formula; space group; case; functional; remark; result
Al3 In4 P6 Sb1; No. 8; +1.5% shear strain between [001] and [010]; DD-RSH-CAM; -; calculated band gap E_g 1.8 eV
Cs1 Mg1 P1; No. 129; -; SCAN+rVV10; -; mean atomic volume 28 Å^3/atom
Al3 As1 P2; No. 44; -; rVV10; -; m_h* (harmonic average over directions) 0.358 mₑ
Ba1 Mo1 O6 Sb1; No. 149; -; HSE; -; calculated band gap E_g 0.0 eV
Al1 Bi1 F6; No. 148; -; r²SCAN; doubtful; m_h* (harmonic average over directions) 7.361 mₑ
K1 S2 Tl1; No. 187; on the lattice of RbTlS2; SCAN+rVV10; -; calculated direct band gap 1.931 eV
Bi1 Lu1 O3; No. 148; -; r²SCAN; -; static dielectric constant 28
Al5 As1 P4; No. 119; -3.6% uniaxial strain along [100]; r²SCAN; -; "lowest Γ-point phonon frequency excluding acoustic modes (imaginary reported as negative) 88.51 cm-1; average κ_L at 300 K 52.80 W m⁻¹ K⁻¹; κ_ph(300 K) perpendicular to the c axis 62.35 W m⁻¹ K⁻¹; average κ_L at 300 K (isotopically pure) 52.80 W m⁻¹ K⁻¹"